orthorhombic MgZn<sub>2</sub>O<sub>3</sub> (#71) / r²SCAN / G 90 GPa / elastic modulus 231 GPa
monoclinic Tb<sub>3</sub>Co<sub>2</sub>Ge<sub>4</sub> (#12) / r²SCAN / G 60 GPa / elastic modulus 150 GPa
orthorhombic PrLuSe<sub>3</sub> (#62) / r2SCAN+rVV10 / G 31 GPa / elastic modulus 79 GPa
Sc11Ge10 (I4/mmm) / r2SCAN+rVV10 / G 59 GPa / elastic modulus 147 GPa
cubic Hf<sub>3</sub>SiO<sub>8</sub> (#215) / r2SCAN+rVV10 / G 103 GPa / elastic modulus 272 GPa
G-La<sub>2</sub>Si<sub>2</sub>O<sub>7</sub> / r²SCAN / G 41 GPa / elastic modulus 107 GPa
hexagonal Mg<sub>8</sub>ZnN<sub>6</sub> (#193) / r²SCAN / G 79 GPa / elastic modulus 194 GPa
rhombohedral Sc<sub>3</sub>Co<sub>7</sub>B<sub>2</sub> (#166) / r²SCAN / G 69 GPa / elastic modulus 182 GPa